Formula; Symmetry; Case; Method; Remark; Theoretical E_g [eV]; experiment
Au3Pd2; I4/mmm; -; DFT-r2SCAN; -; 0.0; -
cubic perovskite CaCsBr3; -; -; PBE0; -; 6.4; -
AlMoC; P4/nmm, no. 129; -; DFT-PBEsol; -; 0.0; -
Ag5ZrSb; P4/mmm, no. 123; -; DFT-HSE06; -; 0.0; -
Zn; Fm-3m; -; HSE03; -; 0.0; Zn (phase not stated): band gap = 0 eV (a metal, no gap)
K2CdSiS3Te; Cm; -; DFT-HSE06; -; 2.1; -
BiSbTe3; P2/m, no. 10; 0.5 GPa; HSE06+D3(BJ); -; 0.4; -
Al2TeSe4; I4/m, no. 87; 1 GPa; DFT (LDA); doubtful: the k-points may have missed a band edge, or a crossing of bands; 1.3; -
In2LaNaCl6; R3, no. 146; -; DFT-HSE06; -; 4.7; -
BaSe; R3m; -; evGW0@r²SCAN; -; 3.4; BaSe (NaCl type, Fm-3m): band gap = 3.42 eV (single crystal, 2 K, indirect, X conduction band to Γ valence band)
LiCdPTe4; I-4; -0.8% uniaxial strain along [110]; DFT-HSE06; -; 1.4; -
ZnHgCd2Se3S; Pmm2, no. 25; ε_biax = -1.2% in the (001) plane; DFT-r2SCAN; -; 0.6; -